DFT results

Within r²SCAN, hafnium volume diffusion in crystalline fcc copper (remark: this method missed its lab check) is found to have an activation energy for diffusion (including any defect formation energy) of 1.65 eV.